First-principles data

According to rev-vdW-DF2, an ordered monolayer of the carboxylic acid C7H6O2 (R-COOH → RCOO* + H*, R = phenyl, H* on a surface anion) on bare α-Al2O3(0001) (3.41 molecules per nm², 2 per cell) (remark: this kind of calculation missed its lab check; such changes were mostly too negative) has a vacuum level shift ΔE_vac on coating, excluding band bending of -1.26 eV.
According to optB88-vdW on rev-vdW-DF2 geometries, an ordered monolayer of the thiol C12H23F3S (R-SH → RS* + ½ H2, R = 12,12,12-trifluorododecyl) on pristine (111) facet of Cu (3.04 molecules per nm², 1 per cell) (remark: this kind of calculation missed its lab check; without the metal adatoms that real thiolates bind; such changes were mostly too negative; noisy by about 0.05 eV) has a ΔWF upon coating of -0.20 eV.